Simulation summary

With HSE06, we obtain for IrKTe2 (#166) a C33 of 53.35 GPa, a C44 of 19.71 GPa, a Poisson's ratio (Voigt–Reuss–Hill average) of 0.264, a vL (polycrystal) of 3.442 km s⁻¹, a polycrystalline shear wave velocity of 1.949 km s⁻¹ and a θD from elastic constants of 212.3 K. With PBEsol, we obtain for RhScH6 (#166) a C33 of 150.1 GPa, a C44 of 32.63 GPa, a Poisson's ratio (Voigt–Reuss–Hill average) of 0.298, a vL (polycrystal) of 5.799 km s⁻¹, a polycrystalline shear wave velocity of 3.108 km s⁻¹ and a θD from elastic constants of 539.3 K. Calculations on La2LuYO6 (#164) with SG4 yield a C33 of 147.8 GPa, a C44 of 30.04 GPa, a median optical transition energy E_med of 7.793 eV, a Poisson's ratio (Voigt–Reuss–Hill average) of 0.367, a vL (polycrystal) of 4.824 km s⁻¹ and a polycrystalline shear wave velocity of 2.210 km s⁻¹. Calculations on MnV4 (#87) with r²SCAN yield a C33 of 348.2 GPa, a C44 of 43.49 GPa, a Poisson's ratio (Voigt–Reuss–Hill average) of 0.378, a vL (polycrystal) of 6.539 km s⁻¹, a polycrystalline shear wave velocity of 2.893 km s⁻¹ and a θD from elastic constants of 418.1 K. Calculations on V4InC2As (P-6m2) with r²SCAN yield a C33 of 311.1 GPa, a C44 of 135.4 GPa, a Poisson's ratio (Voigt–Reuss–Hill average) of 0.239, a vL (polycrystal) of 6.924 km s⁻¹, a polycrystalline shear wave velocity of 4.053 km s⁻¹ and a θD from elastic constants of 576.3 K. Calculations on beta-Cr2N (#162) with PBEsol yield a C33 of 446.7 GPa, a C44 of 183.2 GPa, a Poisson's ratio (Voigt–Reuss–Hill average) of 0.286, a vL (polycrystal) of 8.667 km s⁻¹, a polycrystalline shear wave velocity of 4.741 km s⁻¹ and a θD from elastic constants of 747.4 K. Calculations on AgLuO2 (#194) with r²SCAN yield a C33 of 299.1 GPa, a C44 of 6.91 GPa and a Poisson's ratio (Voigt–Reuss–Hill average) of 0.387. With r²SCAN, we obtain for Pd8Ru (#139) a C33 of 237.1 GPa, a C44 of 97.62 GPa, a maximum local spin moment of 2.512 μB, a Poisson's ratio (Voigt–Reuss–Hill average) of 0.334, a vL (polycrystal) of 4.855 km s⁻¹ and a polycrystalline shear wave velocity of 2.427 km s⁻¹. With r²SCAN, we obtain for AlZn2LiSe4 (#82) a C33 of 76.12 GPa, a C44 of 33.35 GPa, a Poisson's ratio (Voigt–Reuss–Hill average) of 0.297, a vL (polycrystal) of 4.465 km s⁻¹, a polycrystalline shear wave velocity of 2.401 km s⁻¹ and a θD from elastic constants of 281.7 K. Calculations on alpha-MgCl2 (R-3m) with optB88-vdW yield a C33 of 30.04 GPa, a C44 of 6.15 GPa and a Poisson's ratio (Voigt–Reuss–Hill average) of 0.270. Calculations on Mn2Cr4CAs (#164) with PBEsol yield a C33 of 419.8 GPa, a C44 of 39.12 GPa, a Poisson's ratio (Voigt–Reuss–Hill average) of 0.389, a vL (polycrystal) of 6.075 km s⁻¹, a polycrystalline shear wave velocity of 2.589 km s⁻¹ and a θD from elastic constants of 391.5 K. With HSE06, we obtain for Rh2YMgGe2 (#164) a C33 of 163.2 GPa, a C44 of 59.71 GPa, a Poisson's ratio (Voigt–Reuss–Hill average) of 0.281, a vL (polycrystal) of 5.117 km s⁻¹, a polycrystalline shear wave velocity of 2.825 km s⁻¹ and a θD from elastic constants of 362.1 K. With HSE06, we obtain for Ni2CoTi2Si4 (#164) a C33 of 220.8 GPa, a C44 of 44.87 GPa, a Poisson's ratio (Voigt–Reuss–Hill average) of 0.385, a vL (polycrystal) of 6.584 km s⁻¹, a polycrystalline shear wave velocity of 2.844 km s⁻¹ and a θD from elastic constants of 399.8 K. Calculations on Zr5Se6Te4 (#164) with r2SCAN+rVV10 yield a C33 of 37.25 GPa, a C44 of 11.80 GPa and a Poisson's ratio (Voigt–Reuss–Hill average) of 0.219. With r²SCAN, we obtain for AlSnMg6 (#123) a C33 of 88.96 GPa, a Poisson's ratio (Voigt–Reuss–Hill average) of 0.272, a vL (polycrystal) of 5.438 km s⁻¹, a polycrystalline shear wave velocity of 3.042 km s⁻¹ and a θD from elastic constants of 363.6 K. With PBEsol, we obtain for Mn4WTi5 (#123) a C33 of 293.9 GPa, a C44 of 47.07 GPa, a Poisson's ratio (Voigt–Reuss–Hill average) of 0.374, a vL (polycrystal) of 5.838 km s⁻¹, a polycrystalline shear wave velocity of 2.615 km s⁻¹ and a θD from elastic constants of 370.9 K. With PBEsol, we obtain for Sn2Rh2YMg (#164) a C33 of 120.8 GPa, a C44 of 50.23 GPa, a Poisson's ratio (Voigt–Reuss–Hill average) of 0.305, a vL (polycrystal) of 4.490 km s⁻¹, a polycrystalline shear wave velocity of 2.379 km s⁻¹ and a θD from elastic constants of 293.9 K. Calculations on Pb2Cd3SnS6 (P3m1) with PBEsol yield a C33 of 104.3 GPa, a C44 of 39.24 GPa, a Poisson's ratio (Voigt–Reuss–Hill average) of 0.309, a vL (polycrystal) of 4.130 km s⁻¹, a polycrystalline shear wave velocity of 2.171 km s⁻¹ and a θD from elastic constants of 257.0 K. With PBEsol, we obtain for RbMgBiCl6 (P312) a C33 of 13.95 GPa, a C44 of 6.67 GPa, a median optical transition energy E_med of 7.884 eV, a Poisson's ratio (Voigt–Reuss–Hill average) of 0.325, a vL (polycrystal) of 2.762 km s⁻¹ and a polycrystalline shear wave velocity of 1.405 km s⁻¹. Calculations on BaTiH4 (R-3m) with HISS yield a C33 of 182.3 GPa, a C44 of 51.72 GPa, a Poisson's ratio (Voigt–Reuss–Hill average) of 0.282, a vL (polycrystal) of 4.833 km s⁻¹, a polycrystalline shear wave velocity of 2.664 km s⁻¹ and a θD from elastic constants of 390.6 K. With r²SCAN, we obtain for Ga2Al2As3Sb (R3m) (on the lattice of Ga2Al2P3Sb) a C33 of 176.0 GPa, a C44 of 36.83 GPa, a Poisson's ratio (Voigt–Reuss–Hill average) of 0.304, a vL (polycrystal) of 5.539 km s⁻¹, a polycrystalline shear wave velocity of 2.937 km s⁻¹ and a θD from elastic constants of 346.5 K. Calculations on AgYO2 (#166) with PBEsol yield a C33 of 268.9 GPa, a C44 of 10.01 GPa and a Poisson's ratio (Voigt–Reuss–Hill average) of 0.379. With PBEsol, we obtain for AuMn3Nb2 (#194) a C33 of 398.0 GPa, a C44 of 91.59 GPa, a Poisson's ratio (Voigt–Reuss–Hill average) of 0.315, a vL (polycrystal) of 5.941 km s⁻¹, a polycrystalline shear wave velocity of 3.090 km s⁻¹ and a θD from elastic constants of 429.6 K. With rev-vdW-DF2, we obtain for SnGe3O6 (R3) a C33 of 22.87 GPa, a C44 of 6.99 GPa and a Poisson's ratio (Voigt–Reuss–Hill average) of 0.266.